Simulation summary

| crystal | case | method | remark | result |
|---|---|---|---|---|
| NH<sub>2</sub>CH<sub>2</sub>CH<sub>2</sub>N* → NHCH<sub>2</sub>CH<sub>2</sub>N* + H* on Al/Ni-terminated NiAl(110) | - | optB88-vdW//rev-vdW-DF2 | not checked against measurements | reaction energy at infinite separation of the adsorbed species 0.06 eV |
| reaction Ru(CH3CH)Cp(CO)2* → RuCp(CO)2* + CH3CH* on Ru(0001) | - | rev-vdW-DF2 | this method puts whole depositions too far uphill | reaction energy at infinite separation of the adsorbed species -0.91 eV |
| reaction Al(C2H5)3Cl* + TiCpCl2* → Ti(C2H5)CpCl2* + Al(C2H5)2Cl* on Al-terminated γ-TiAl(110) | - | optB88-vdW//rev-vdW-DF2 | this method puts whole depositions too far uphill | reaction energy at infinite separation of the adsorbed species 0.28 eV |
| CH<sub>2</sub>CH* → C<sub>2</sub>H<sub>2</sub>* + H* on Ni/Si-terminated NiSi(111) | - | optB88-vdW//rev-vdW-DF2 | not checked against measurements | reaction energy at infinite separation of the adsorbed species 0.24 eV |
| surface reaction CH<sub>2</sub>CC(ads) → CHCC(ads) + H(ads) on ScSi(010) with mixed Sc/Si termination (c < a < b) | - | rev-vdW-DF2 | not checked against measurements; the program warned about an electronic state | reaction energy at infinite separation of the adsorbed species 0.20 eV |
| monoclinic ZrO<sub>2</sub>(-111), hydroxylated (4.5 bridging OH per nm²) | reaction O-[C4H12NSi]* + MoO2Cl2 → O-MoOCl2(O[C4H12NSi])* at a full inhibitor layer of bis(dimethylamino)dimethylsilane (bound by SiMe2(NMe2)2 + H* → SiC4H12N* + C2H7N; 2.3 per nm²), less one molecule per cell,, lateral cell area: 1.33 nm² | HSE06-D3(BJ)//r2SCAN+rVV10 | not checked against measurements; other bonds change too | E(adsorbed products) − E(separated reactants) -0.89 eV |
| α-cristobalite SiO<sub>2</sub>(101) surface with a single-silanol density of 4.9 nm⁻² | reaction O-H* + MoCl5 → O-MoCl4* + HCl, lateral cell area: 1.63 nm² | optB88-vdW//r2SCAN+rVV10 | not checked against measurements | E(adsorbed products) − E(separated reactants) -1.07 eV; reaction energy including product desorption, relative to the separated reactants -0.62 eV; ΔE<sub>des</sub> (gaseous product) 0.45 eV |
| dissociation of adsorbed Ru(PF<sub>3</sub>)<sub>3</sub> into adsorbed Ru(PF<sub>3</sub>)<sub>2</sub> and PF<sub>3</sub> on the Al-terminated RuAl(100) surface | - | rev-vdW-DF2 | this method puts whole depositions too far uphill; an adsorbate has partly split | reaction energy at infinite separation of the adsorbed species -0.17 eV |
| clean W(110) | reaction [C5H7O2]* + Mo(MeCp)(CO)2(NO) → [C5H7O2]Mo(MeCp)(CO)(NO)* + CO (Mo(MeCp)(CO)2(NO) = dicarbonyl(methylcyclopentadienyl)(nitrosyl)molybdenum) at a full inhibitor layer of acetylacetone (enol) (bound by Hacac → C5H7O2* + ½ H2; 2.7 per nm²), lateral cell area: 1.48 nm² | rev-vdW-DF2//r2SCAN+rVV10 | not checked against measurements | E(adsorbed products) − E(separated reactants) 1.25 eV |
| OH-terminated amorphous Al<sub>2</sub>O<sub>3</sub> (7.2 OH nm⁻²) | reaction O-H* + Si3H8 → O-SiH(SiH3)2* + H2, lateral cell area: 1.11 nm² | r2SCAN+rVV10 | not checked against measurements; one patch of a glass that a learned potential made; other bonds change too; the slab has a lower form | E(adsorbed products) − E(separated reactants) -0.79 eV; reaction energy including product desorption, relative to the separated reactants -0.66 eV; ΔE<sub>des</sub> (gaseous product) 0.13 eV |
| reaction Rh(Cp)* → Rh(cyclo[CCHCHCHCH])* + H* on Rh(111) | - | rev-vdW-DF2 | this method puts whole depositions too far uphill | reaction energy at infinite separation of the adsorbed species -0.08 eV |
| bare amorphous HfO2 | reaction BuSH → SBu* + H* (by S-H scission; BuSH = butanethiol), 1.19 nm² cell | HSE06-D3(BJ)//r2SCAN+rVV10 | not checked against measurements; one patch of a glass that a learned potential made | energy of the adsorbed products relative to the separated reactants, with surface annealing -2.47 eV |
| GeS<sub>2</sub> (amorphous) | reaction Ge-S + H2O → Ge-OH + H-S of one molecule with one Ge-S bond, for one 2.15 Å Ge–S bond chosen for its low-energy transition state, attacked Ge coordinated by 3 S, leaving S by 2 Ge, Ge–S–Ge angle 105° | rev-vdW-DF2 on r2SCAN+rVV10 geometries | the same calculation in r2SCAN+rVV10 missed its lab check on reaction energies; a learned potential made the glass; the attacked bond doesn't fully break | reaction energy ΔE referenced to the isolated molecule and the bare glass, negative if favorable -0.65 eV |
| reaction Si2H6* → 2 SiH3* on Si-terminated ZrSi2(021) (axes c < a < b) | - | RPBE//rev-vdW-DF2 | not checked against measurements; a pose with a barely broken bond is lower | reaction energy at infinite separation of the adsorbed species -1.82 eV |
| the reaction Al(CH3CH(CH2)CH3)(Cp)* → Al(Cp)* + CH3CH(CH2)CH3* on Al/Ir-terminated IrAl(110) | - | rev-vdW-DF2 | this method puts whole depositions too far uphill | reaction energy at infinite separation of the adsorbed species 0.34 eV |
| clean Cu(111) | reaction [C2H3O2]* + AlMe2(OiPr) → Me* + [C2H3O2]AlMe(OiPr)* (AlMe2(OiPr) = isopropoxodimethylaluminium) at a full inhibitor layer of acetic acid (bound by AcOH → C2H3O2* + ½ H2; 6.7 per nm²), lateral cell area: 1.48 nm² | optB88-vdW//r2SCAN+rVV10 | not checked against measurements; a chelated product may be lower | E(adsorbed products) − E(separated reactants) -1.93 eV |